Calculations on In₂Ba₃O₅Se (P4/mmm) with r2SCAN yield a lattice constant a of 4.224 Å and a lattice constant c of 11.70 Å.

With DD-RSH-CAM, we obtain for Zn₂Mg₄S₄TeSe (Cm) a calculated band gap of 4.1 eV.

Calculations on CaRh2GaGe (I4mm) with r2SCAN yield a lattice constant a of 4.194 Å and a lattice constant c of 10.23 Å.

With PBEsol, we obtain for Li at the Ni position (Li_Ni) in D019 SnNi₃ (1 in 18) a substitution energy of -0.1 eV.

Calculations on Ta at the Ca position (Ta_Ca) (18-fold site) in Zn₇Pt₄Ca₃ (P1̄) (1 in 6) with r2SCAN yield a density of states within about 0.4 eV of the Fermi level of 0.377 states/eV per atom.

Calculations on a neutral native Sc interstitial (Scᵢ) in Sc₅CO₅ (C2/m) (33-atom cell, from the pure elements) with r2SCAN+D3(BJ) (remark: doubtful: it includes the strain energy of another functional's geometry) yield a defect formation energy of -1.0 eV.

With r2SCAN+D3(BJ)-ATM, we obtain for Ca₂SiS₄(001) (Fddd) (11.2 Å film) an ionization energy of 6.3 eV.

With HSE06, we obtain for a neutral Nb-on-V antisite (next to 3 C and 3 N) in Nb3V2CN4 (P3m1) (40-atom cell) a density of states within about 0.4 eV of the Fermi level of 0.280 states/eV per atom.

Calculations on Ru substituting for Ir in IrNi2Ge (P4/mmm) (1 in 8) with r2SCAN+SOC yield a density of states within about 0.4 eV of the Fermi level of 0.814 states/eV per atom.

Calculations on In₅PAsSb₃ (Imm2) with PET-OMAD-S (machine-learned potential) yield an elastic Debye temperature of 205.8 K.

Calculations on PdMn₂Hf₃(110) (P4/mmm) (9.0 Å film) with HSEsol (remark: doubtful: the cells may differ in a second way, such as a distortion that only some of them made, so their differences needn't come from the stated change) yield a work function of 4.2 eV.

Calculations on neutral antisite Rh on the Ni sublattice (Rh_Ni) in NiRh₂Ta (P4/mmm) (32-atom cell, from the pure elements) with PBEsol yield a defect formation energy of -0.2 eV.

With HISS, we obtain for a (100) film of Sn₂ZnY (about 9 Å thick, with Si for the outermost Sn) a work function of 3.9 eV.

With r2SCAN+D3(BJ), we obtain for Cl at the Te position (Cl_Te) (site 2 of 2) in ScTe (P6₃/mmc) (1 in 16) a density of states within about 0.4 eV of the Fermi level of 0.678 states/eV per atom.

Calculations on Mo₄VGeSi₂(101) (I4/mcm) (4.3 Å film) with PBEsol+DMFT yield a calculated band gap of 0.0 eV.

Calculations on Sn substituting for In in ZrPtPdIn (F-43m) (1 in 8) with r2SCAN yield a lattice constant a of 6.595 Å, a mean distance from the doped site to its 8 nearest neighbours of 2.853 Å and a change in volume per atom of 0.113 %.

Calculations on a neutral As vacancy (site 1 of 2) in B4PAs2Sb (Pmm2) (32-atom cell) with PBEsol yield a calculated widest gap near the Fermi level of 0.447 eV and a calculated gap between filled and empty levels of 0.000 eV.

Calculations on a neutral S-site vacancy (V_S) (site 3 of 5) in Mo₄S₅SeTe₂ (Pm) (24-atom cell) with HSE06+D3(BJ) (remark: doubtful) yield a net spin moment of the cell of 0.500 μB and a largest spin moment on one atom of 0.369 μB.

Calculations on BeAg2SnTe3S (P1) with PBEsol yield a mean electron mass of 0.22 m_e.

Calculations on Te at the Se position (Te_Se) (site 3 of 7) in Zn₂Cd₅Se₇ (R3m) (1 in 21) with r2SCAN yield a substitution energy of 0.3 eV.

Calculations on a sheet of InCrS3 (Cmc21) (2 layers) with r2SCAN+rVV10 yield an electron affinity of 5.0 eV.

With PET-OMat-S (machine-learned potential), we obtain for a sheet of SnGeTe₂ (R3m) (1 layer) (remark: doubtful: it includes the strain energy of another functional's geometry) an energy of formation of -0.1 eV/atom.

With rev-vdW-DF2, we obtain for a sheet of IrHgCl₆ (C2) (1 layer) an energy of formation of -0.6 eV/atom.

With HSE06, we obtain for a (100) film of MnCr₅ (about 13 Å thick ({100} on the underlying cubic axes), with Mo for the outermost Cr) a work function of 4.7 eV.

With HSE06, we obtain for Sc₄TeSe₅ (C2) an energy of mixing from Sc2Te3 and Sc2Se3 in the R-3c structure of 15.99 meV/atom.

With HSE06, we obtain for a neutral Sb-site vacancy (V_Sb) in InNi₂CoSb (P6̄m2) (30-atom cell) (remark: doubtful: the cells may be in different spin or electronic states, so their differences needn't come from the stated change) a density of states within about 0.4 eV of the Fermi level of 0.356 states/eV per atom.

Calculations on neutral antisite Te on the Se sublattice (Te_Se) (site 5 of 5) in Cd₈S₂Se₅Te (Cm) (32-atom cell, from the pure elements) with N12 (remark: doubtful: it includes the strain energy of another functional's geometry) yield a defect formation energy of 0.4 eV.

With PBEsol, we obtain for SnAu₂BaSe₃S (P1) a volume of 27 Å³/atom.

With HSE06, we obtain for In at the Tl position (In_Tl) (6-fold site) in Tl₂AgNaF₆ (R3) (1 in 6) a lattice constant a of 6.198 Å, a lattice constant c of 15.85 Å, a mean distance from the doped site to its 6 nearest neighbours of 2.090 Å and a change in volume per atom of -1.029 %.

Calculations on Pb at the Ga position (Pb_Ga) in GaIn₃Te₄ (Cmmm) (1 in 4) with mTASK yield a density of states within about 0.4 eV of the Fermi level of 0.380 states/eV per atom.

Calculations on neutral antisite Au on the Ru sublattice (Au_Ru) in AuRu₂La₅ (Fmmm) (32-atom cell) with HSE06 yield a density of states within about 0.4 eV of the Fermi level of 0.804 states/eV per atom.

With HSEsol, we obtain for SnPbMgSe₃(112̄0) (P3m1) (8.3 Å film) a calculated smallest direct gap of 2.109 eV.